Task: estimate the transition-state theory on r2SCAN+rVV10 result for the reaction AlMe2(OiPr) → AlMe(OiPr)* + Me* (dissociative adsorption) on bare anatase TiO2(101) (1.16 nm² cell) (remark: this method missed its lab check on barriers; a lower path may exist).
Answer: log10 of the rate constant of crossing the barrier in s⁻¹ (from the adsorbed state, 100 °C) 2.8, log10 of the rate constant of crossing the barrier in s⁻¹ (from the adsorbed state, 200 °C) 5.1, log10 of the rate constant of crossing the barrier in s⁻¹ (from the adsorbed state, 300 °C) 6.6 and log10 of the rate constant of crossing the barrier in s⁻¹ (from the adsorbed state, 400 °C) 7.6

Task: estimate the PBEsol on HSE06 geometries result for a defect pair of a substitutional S atom and a substitutional In atom in c-silicon (charge 0, spin 1/2, about C3v symmetry, nucleus: Si with 4 Si at 2.35 to 2.36 Å, 5.86 Å from the atom with the most spin, mean of 3 alike) (remark: probably depends on the cell's size).
Answer: net spin on the atom (in its Voronoi cell) 0.005 electrons

Task: estimate the DFT-r2SCAN result for Te on O's site in α-Al2O3 in R-3c (net spin 1 μB at charge +1 and 0 μB at charge 0) (remark: this method missed its lab check).
Answer: transition level above valence band (+1/0) 3.00 eV and transition level below conduction band (+1/0) 4.15 eV

Task: estimate the LAK on r2SCAN geometries result for a Ga atom (bonded to 4 O; 3.86 Å from the defect) at interstitial H (charge +1; as a hydroxyl; nearest metals Zn at 2.5 Å, Zn at 2.5 Å, Ga at 2.5 Å, In at 2.7 Å and In at 3.2 Å) in amorphous In-Ga-Zn oxide (In:Ga:Zn = 2:1:2) (remark: such values missed their lab check; a learned potential made the glass).
Answer: quadrupole coupling C_Q of ⁷¹Ga 9.4 MHz

Task: estimate the DFT-r2SCAN result for Al on Ga's site next to a vacancy of N in wurtzite GaN in P63mc (net spin 0 μB at charge +3 and 1 μB at charge +2) (remark: one charge is never the lowest (negative U); the pair isn't bound at some charges; this method missed its lab check).
Answer: transition level above valence band (+3/+2) 0.02 eV and transition level below conduction band (+3/+2) 2.34 eV

Task: estimate the r2SCAN on HSE06 geometries result for a defect pair of a B vacancy and Si at the B position in h-boron nitride (at the measured lattice, charge -3, spin 1/2, about C1 symmetry, nucleus: N with 2 B at 1.44 to 1.57 Å and 1 Si at 1.69 Å, part of the defect, 1.69 Å from the atom with the most spin) (remark: in a test radical the isotropic part was over 25% off the all-electron value).
Answer: isotropic ¹⁴N hyperfine coupling a 26.7 MHz and axial ¹⁴N hyperfine coupling b (A∥ = a + 2b) 4.38 MHz

Task: estimate the ωB97M-V/SMD//B3LYP-D4 with no outer waters result for the 1e⁻/1H⁺ reduction of [TiF(OH)(H<sub>2</sub>O)<sub>4</sub>]²⁺ to [TiF(H<sub>2</sub>O)<sub>5</sub>]²⁺ in water (remark: this method missed its lab check; the method's mean absolute error on like measurements is 0.49 V).
Answer: standard reduction potential vs SHE 0.71 V

Task: estimate the harmonic transition-state theory on rev-vdW-DF2 result for the H dissociation step SiH<sub>3</sub>N(C(CH<sub>3</sub>)(NCH(CH<sub>3</sub>)<sub>2</sub>))(CH(CH<sub>3</sub>)<sub>2</sub>)(ad) → SiH<sub>2</sub>N(C(CH<sub>3</sub>)(NCH(CH<sub>3</sub>)<sub>2</sub>))(CH(CH<sub>3</sub>)<sub>2</sub>)(ad) + H(ad) on the Co/Si-terminated CoSi(100) slab (remark: this method missed its lab check on barriers; a lower, chelated state may have been missed; it probably has a faster way to split).
Answer: log10 of the forward rate constant in s⁻¹ (200 °C) 8.3, log10 of the forward rate constant in s⁻¹ (300 °C) 9.2 and log10 of the forward rate constant in s⁻¹ (400 °C) 9.9

Task: estimate the HISS result for a Ga dangling bond with three N back-bonds plus an added Cl atom near the interface between SiO<sub>2</sub> and GaN(1-100) (0.6 Å into the GaN from interface 1) (remark: one site in one model; the site was built around H, so may be tight; a lower structure may be missing; not checked against measurements).
Answer: binding energy (positive if bound) relative to a free Cl atom (charge +1 before and after) 0.22 eV, binding energy (positive if bound) relative to a free Cl atom (charge 0 before and after) 3.06 eV, binding energy (positive if bound) relative to a free Cl atom (Fermi level at mid-gap of GaN) 1.81 eV and binding energy (positive if bound) relative to a free Cl atom (Fermi level at the CBM of GaN) 3.06 eV

Q: What does DD-r2SCAN give for As on Si's site next to C on O's site in alpha-quartz SiO2 in P3221 (net spin 1 μB at charge 0 and 0 μB at charge -1) (remark: it has rearranged away from the named sites)?
A: The transition level above valence band (0/-1) is 7.12 eV and the transition level below conduction band (0/-1) is 3.46 eV.

Task: estimate the optB88-vdW on rev-vdW-DF2 geometries result for an ordered monolayer of the amine C6H7N (R-NH2 → RNH2*, R = phenyl) on bare (100)-oriented copper surface (4.51 molecules per nm², 2 per cell) (remark: not checked against measurements; noisy by about 0.05 eV).
Answer: work function of the uncoated surface 4.83 eV

Task: estimate the LAK on r2SCAN geometries result for an O atom (bonded to 2 In and 1 Ga; 2.55 Å from the defect) at an O vacancy (charge +2; the missing O was bonded to 1 In and 2 Ga; nearest metals In at 2.2 Å, Ga at 2.4 Å, Ga at 2.8 Å, In at 2.9 Å and In at 3.4 Å) in amorphous In-Ga oxide (In:Ga = 1:1) (remark: such values missed their lab check; a learned potential made the glass; includes a lasting rearrangement of the glass).
Answer: quadrupole coupling C_Q of ¹⁷O 5.16 MHz